Simulation summary

| compound | symmetry | case | theory | remark | formation energy E_f [eV] |
|---|---|---|---|---|---|
| PtPdGe | P1 | neutral Pt on the Pd site (site 1 of 3), 27-atom cell, chemical potentials of the pure elements | PBEsol | - | 0.4 |
| NbRu2Al | Fm-3m | neutral Ru vacancy, 32-atom cell, from the pure elements | PBEsol | - | 2.6 |
| Hf4CN3 | Pm-3m | neutral H interstitial, 32-atom cell, from the pure elements | PET-MAD-S 1.6 (machine-learned potential) | - | 1.3 |
| MoHfN2 | P-6m2 | neutral vacancy on the Mo sublattice, 32-atom cell, chemical potentials of the pure elements | PBEsol | - | 0.2 |
| SnSi4C5 | R3m | neutral C on the Si site (site 3 of 4), 40-atom cell, chemical potentials of the pure elements | MACE-MPA-0 (machine-learned potential) | - | 4.2 |
| trigonal elemental selenium | - | neutral O in an interstitial position, 27-atom cell, chemical potentials of the pure elements | r²SCAN+D3(BJ) | - | -0.1 |
| Nb3TaSe8 | P2/m | neutral vacancy on the Se sublattice (site 4 of 4), 24-atom cell, chemical potentials of the pure elements | r2SCAN | - | 2.6 |
| Al2InN3 | Cm | neutral vacancy on the Al sublattice (site 2 of 4), 36-atom cell, chemical potentials of the pure elements | SevenNet-0 (machine-learned potential) | - | 9.1 |
| Si3C | P-4m2 | neutral C vacancy, 32-atom cell, Si-rich | PBE | - | 2.1 |
| Ga4TeSeS2 | P3m1 | neutral vacancy on the Ga sublattice (site 3 of 4), 32-atom cell, chemical potentials of the pure elements | optB86b-vdW | doubtful: it includes the strain energy of another functional's geometry | 2.7 |
| tantalum disulphide | - | neutral S on the Ta site in a sheet, 36-atom supercell, S-rich conditions | MACE-MPA-0 (machine-learned potential) | - | 1.3 |
| germanium disulphide | P42/nmc | neutral vacancy on the Ge sublattice, 24-atom supercell, S-rich conditions | revPBE+D3(BJ) | doubtful: it includes the strain energy of another functional's geometry | 1.7 |